With r²SCAN, we obtain for B segregant at the N-terminated Rh(111)/WC-type TaN(0001) coincidence interface (areal solute density 1/1.00 nm⁻², commensurate 16:13 surface cells, θ = 13.9°, ε(TaN) = 1.5%, 1.5%) (remark: not checked against measurements; an idealized interface, with no sites tried inside the TaN; the host has moments that may be an artifact; the fracture surfaces are metastable) a free-surface segregation energy from an interstitial site in bulk Rh (negative if bound), solute on the Rh fracture surface of -0.33 eV. Calculations on Rh (fcc) sigma-9 (114)[11̄0] symmetric tilt boundary containing H (A = 1.23 nm² per solute) with r²SCAN (remark: not checked against measurements; the host has moments that may be an artifact; the fracture surfaces are metastable) yield an E_seg^FS of an interstitial solute from bulk Rh, solute kept at its as-cleaved position (negative = bound) of -0.91 eV.